DFT results

| Crystal | Symmetry | Case | Functional | Remark | Result |
|---|---|---|---|---|---|
| VAu₃O₄ | P-3m1 | - | DFT (r2SCAN) | - | volume 18.1 Å³ per atom |
| TiGeRuO6 | Pmn21 | - | DFT (r2SCAN) | - | density 5.77 g/cm³; energy above competing phases 52 meV/atom; cohesive energy 5.61 eV/atom |
| MnAs₂O₆ | P-31m | - | DFT (r2SCAN) | with a gain too small to trust | twist of the spin spiral 520 ° per nm; period of the spin spiral 7 Å; angle from collinear of the spiral's nearest spins that turn 68 ° |
| WSn₂O₄ | P4₂/mcm | - | r²SCAN+rVV10 | - | density 6.58 g/cm³; energy above competing phases 202 meV/atom; cohesive energy 5.40 eV/atom; states at Fermi level 0.11 per eV per atom |
| SnTi₂(0001) surface | P6₃/mmc | - | DFT (r2SCAN) | - | work function 3.51 eV |
| Sn₂AuNb | P3₁ | - | DFT (r2SCAN) | - | volume 21.1 Å³ per atom |
| AlYSiO₅ | P2₁/c | - | DFT (r2SCAN) | - | theoretical least direct gap 5.71 eV |
| Nd2Fe2O3Se2 | I4/mmm | - | a test of r²SCAN's magnetic order (no splitting calculated) | - | mean altermagnetic splitting in HSE06 0.000 eV |
| Sc4MgSi2 | Ibam | - | DFT (r2SCAN) | the magnetic order is undecided | largest atomic moment 0.18 μB; magnetisation 0.00 T; size of the spin polarisation at Fermi level 0.00 %; lead of parallel spins over the best other order -1 meV per magnetic atom |
| GeSb₄Se₄ | R-3m | start: HSE06 | G0W0@HSE06 with spin-orbit coupling | - | margin of the class by G0W0 0.01 eV; inversion energy by G0W0 (negative if inverted) 0.01 eV |
| Sc3RhC4 | Immm | (101) surface | DFT (r2SCAN) | - | work function 2.93 eV |
| ReV | Pm-3m | - | DFT (r2SCAN) | - | shear modulus 153 GPa; Young's modulus 394 GPa |
| GeW₂O₆ | Cmcm | - | DFT (r2SCAN) | - | density 6.90 g/cm³; energy above competing phases 78 meV/atom; cohesive energy 6.09 eV/atom; states at Fermi level 0.16 per eV per atom |
| Co₅Y₃Ca₂C₅ | P-4 | - | DFT (r2SCAN) | - | volume 15.6 Å³ per atom |
| CdGeAs₂ | P-4m2 | - | r²SCAN+rVV10 | - | net moment 0.00 μB per atom |
| GeSeS₂ | P2₁2₁2₁ | - | hybrid DFT (HSE06) | - | theoretical band gap 2.44 eV |